First-principles data

Calculations on tetragonal HfO2:Mg,Nb (P42/nmc, 3.12% Mg and 6.25% Nb relative to all cations) (fully relaxed, single Hf29Nb2MgO64 SQS) with HSE06 (remark: the same calculation in r2SCAN+rVV10 missed its lab check; the tetragonal cell is distorted, and is tetragonal only on average; the cell is held, and may deform if free; functionals disagree widely) yield a mean static dielectric constant at fixed strain of 26.6, a minimum principal static dielectric constant (clamped, constant strain) of 16.4, an intermediate principal value of the clamped static dielectric tensor of 29.3 and an ε_max^S (static, largest principal value) of 33.9.
Calculations on the reaction Ru(cymene)(chd)* → Ru(cyclo[CH2CHCHCHCHCH])(cymene)* + H* on Ru(10-15) precovered with 5.9 CO per nm² (1.69 nm² cell, chd: 1,3-cyclohexadiene, cymene: p-cymene) with harmonic transition-state theory on r²SCAN+rVV10//rev-vdW-DF2 (remark: the same calculation in rev-vdW-DF2 missed its lab check on clean surfaces' barriers; the barrier may be too high, as the path starts above the reactants' lowest state; any barrier to entering the layer is left out; may be too fast, as any rise to the separated fragments isn't counted) yield a log₁₀ of the reaction probability per gas-surface collision at 300 °C, without blocking by the layer of 0.0.
Calculations on Al(CH3)2Cl* → Al(CH3)2* + Cl* on the Al-terminated Al3Ti(110) surface with 8.6 CH3/nm² preadsorbed (surface cell area 1.4 nm²) with rev-vdW-DF2 (remark: this method missed its lab check on clean surfaces' barriers; the layer has a lower arrangement that the search missed; the saddle has no imaginary mode on a rigid slab; the surface itself rearranges; the layer rearranges into a lower form than its reference; the layer is metastable; a reactant or product has no intact minimum; the clean surface's value is doubtful) yield a difference in gas-referenced transition-state energy between the covered and clean surfaces (covered − clean) of 3.43 eV.
Calculations on Zr on La's site next to interstitial H in hexagonal La2O3 in P-3m1 (charge 0, on the O site with 4 La at 2.37 to 2.45 Å, atom: Zr with 6 O at 2.10 to 2.20 Å, part of the defect) with r²SCAN ΔSCF (remark: such values missed their lab check, which had only other elements) yield a ΔE_B(Zr 3d) relative to Zr_La (q = +1) of -0.17 eV, an initial-state Zr 3d binding-energy shift with respect to the Zr_La defect with charge +1 of -0.25 eV and a final-state screening term in ΔE_B(Zr 3d) relative to Zr_La(q = +1) of 0.08 eV.